Task: estimate the DFT (r2SCAN) result for the (101) surface of PdSe in P42/mmc (9.5 Å film).
Answer: CBM depth below vacuum 5.30 eV

Task: estimate the HISS+SOC result for the SnSb3(10-11) surface in R-3m, #166 (12.3 Å film).
Answer: work function 4.46 eV

Task: estimate the hybrid DFT (HSE06) result for a Sb_Te center (next to 3 Pb and 3 Sn) in MgPb3Sn2Te6 in P-1, #2 (1 in 18).
Answer: calculated widest gap in the density of states around E_F 0.741 eV and calculated energy of the lowest unoccupied state relative to the highest occupied state 0.000 eV

Task: estimate the DFT-PBEsol result for Sc3As2Se in Immm.
Answer: DOS within ~0.2 eV of E_F 0.306 states/eV per atom, shear modulus (VRH average) 60.76 GPa, Young's modulus E in the Hill approximation 149.4 GPa, Poisson's ratio (Voigt–Reuss–Hill average) 0.230, longitudinal wave velocity of the polycrystalline aggregate 5.829 km s⁻¹ and S-wave velocity of the polycrystalline material 3.453 km s⁻¹

Task: estimate the hybrid DFT (HSE06) result for Mn3Cu4Ge2 in P-62m, #189.
Answer: net magnetization 1.27 μ_B/atom

Q: What does DFT-PBEsol give for Mg6InBi5 in P-1, #2?
A: The calculated E_g is 0.00 eV.

Task: estimate the PET-OMAD-S (machine-learned potential) result for YHf2N3 in P-3m1, #164.
Answer: shear modulus (VRH average) 157.8 GPa, Young's modulus E in the Hill approximation 386.4 GPa, elastic stiffness coefficient c11 436.7 GPa, elastic stiffness coefficient c12 123.0 GPa, elastic stiffness coefficient c13 148.4 GPa and elastic stiffness coefficient c33 388.9 GPa

Task: estimate the rev-vdW-DF2 result for HfTi2V2N5 in I4/mmm.
Answer: DOS within ~0.4 eV of E_F 0.584 states/eV per atom

Q: What does TM give for BaSrAgSbO6 in I-4?
A: The calculated E_g is 0.87 eV.

Q: What does vdW-DF2 give for CsHg2TlSe4 in I222 (remark: doubtful: it includes the strain energy of another functional's geometry)?
A: The formation energy per atom is -0.41 eV/atom.

Q: What does DFT (r2SCAN) give for a W_Zn center in stannite Cu2ZnGeS4 (1 in 4) (remark: doubtful: the moment doesn't fit the electron count, so bands are partly filled on this k-mesh)?
A: The net spin magnetization integrated over the cell is 1.091 μ_B and the maximum local spin moment is 0.584 μ_B.

Q: What does r2SCAN-L give for a film, in (001) orientation, of Au3Ga2Al (about 10 Å thick ({001} on the underlying tetragonal axes))?
A: The calculated E_g is 0.00 eV.